Computed values

According to optB88-vdW, the (001) face of Hg1 K1 S1 in C2/m (14.2 Å film) (remark: doubtful: it includes the strain energy of another functional's geometry) has a surface energy of 0.29 J m-2.
According to DFT (r2SCAN), the (010) surface of Ca3Pd4Sn2 in C2/m (6.8 Å film) has a surface energy of 1.03 J m-2.
At the PET-OMat-S (machine-learned potential) level, the (010) face of C4 Hf1 Mo1 Zr2 in C2/m (6.4 Å film) shows a surface energy of 2.66 J m-2.
According to hybrid DFT (HSE06), the (110) face of Al4 Nb1 Ru5 in P4/mmm (4.3 Å film) (remark: doubtful: it includes the strain energy of another functional's geometry) has a surface energy of 2.66 J m-2.
According to DFT (r2SCAN), the (110) surface of B2CS in I-42d (10.2 Å film) has a surface energy of 1.68 J m-2.
According to DFT (r2SCAN), the (11-20) face of Ni1 Pd1 in P3m1 (5.3 Å film) has a surface energy of 1.85 J m-2.
According to DFT-PBEsol, the (001) face of Al1 La1 Pt1 in Pnma (7.8 Å film) has a surface energy of 1.38 J m-2.
At the DFT (r2SCAN) level, the (10-10) face of Fe2 Mo1 in P63/mmc (8.0 Å film) (remark: doubtful) shows a surface energy of 2.64 J m-2.
According to DFT (LDA), the (001) surface of CaAs2 in Pnma (5.2 Å film) (remark: doubtful: it includes the strain energy of another functional's geometry) has a surface energy of 0.83 J m-2.
According to SevenNet-0 (machine-learned potential), the (11-20) face of In1 Sc2 Se1 in R-3m (7.3 Å film) has a surface energy of 0.89 J m-2.
According to HISS+SOC, the (11-20) face of Ga3 In1 P3 Sb1 in P3m1 (4.0 Å film) (remark: doubtful: it includes the strain energy of another functional's geometry) has a surface energy of 0.49 J m-2.
According to r2SCAN+SOC, the (110) face of Ag1 Cs2 F6 Rh1 in Fm-3m (6.2 Å film) (remark: doubtful: it includes the strain energy of another functional's geometry) has a surface energy of 0.42 J m-2.
According to hybrid DFT (HSE06), the (10-11) face of Fe2 Sb3 in R-3c (10.4 Å film) (remark: doubtful: it includes the strain energy of another functional's geometry) has a surface energy of 0.32 J m-2.
According to WC, the (101) face of alpha-TeO2 in P41212 (12.2 Å film) (remark: doubtful: it includes the strain energy of another functional's geometry) has a surface energy of 0.59 J m-2.
At the DFT (LDA) level, the (110) face of Ge1 Si3 V1 W1 in P4mm (6.8 Å film) (remark: doubtful: it includes the strain energy of another functional's geometry) shows a surface energy of 2.39 J m-2.
At the mBEEF level, the (110) surface of RuPdGa2 in P4/mmm (6.5 Å film) (remark: doubtful: it includes the strain energy of another functional's geometry) shows a surface energy of 1.37 J m-2.
At the MACE-MPA-0 (machine-learned potential) level, the (100) face of La1 Zn4 in Cmcm (9.4 Å film) shows a surface energy of 1.02 J m-2.
According to r2SCAN+SOC, the (11-20) face of Mo1 V6 in R-3 (11.1 Å film) has a surface energy of 3.09 J m-2.
At the r2SCAN+rVV10 level, the (110) face of La1 Pd2 Zr1 in P4/mmm (9.5 Å film) (remark: doubtful: it includes the strain energy of another functional's geometry) shows a surface energy of 1.24 J m-2.
At the MEAM (force field) level, the (001) face of Fe4 Mn1 in I4/mmm (7.0 Å film) shows a surface energy of 2.48 J m-2.
At the MS0 level, the (110) face of O4 W1 Zr1 in I41/amd (7.0 Å film) (remark: doubtful: it includes the strain energy of another functional's geometry) shows a surface energy of 0.99 J m-2.
According to PBEsol+D3(BJ), the (001) surface of MgBi2O6 in P42/mnm (4.9 Å film) has a surface energy of 2.07 J m-2.
At the vdW-DF2 level, the (110) surface of NbV4W5 in P4/mmm (8.7 Å film) (remark: doubtful: it includes the strain energy of another functional's geometry) shows a surface energy of 2.29 J m-2.
At the DFT-PBEsol level, the (10-10) face of K4 Sb2 Zn1 in R-3m (8.6 Å film) shows a surface energy of 0.30 J m-2.
At the PET-OMat-S (machine-learned potential) level, the (010) face of Cd3 Se2 Te1 in Cc (3.8 Å film) shows a surface energy of 0.18 J m-2.
According to optB88-vdW, the (101) surface of TaMoN in P4/nmm (11.4 Å film) (remark: doubtful: it includes the strain energy of another functional's geometry) has a surface energy of 3.51 J m-2.
At the DFT-PBEsol level, the (110) face of Ag1 Au1 Sc1 in P4/mmm (7.4 Å film) shows a surface energy of 1.26 J m-2.
According to DFT (r2SCAN), the (110) face of Al1 Cr1 Mn1 Ti1 in F-43m (6.3 Å film) (remark: doubtful) has a surface energy of 1.99 J m-2.
At the hybrid DFT (HSE06) level, the (100) face of Fr2 H2 Pt1 in I4/mmm (4.4 Å film) (remark: doubtful: it includes the strain energy of another functional's geometry) shows a surface energy of 0.24 J m-2.
According to DFT-PBEsol, the (001) face of Cu2 In1 Sn1 in Pmmn (21.3 Å film) has a surface energy of 0.97 J m-2.
According to WC, the (110) face of N3 Nb1 Ti1 Zr1 in I4mm (8.8 Å film) (remark: doubtful: it includes the strain energy of another functional's geometry) has a surface energy of 1.54 J m-2.
According to rMS-RPBEl, the (11-20) face of Al2 In3 N2 P3 in R3m (5.7 Å film) (remark: doubtful: it includes the strain energy of another functional's geometry) has a surface energy of 0.75 J m-2.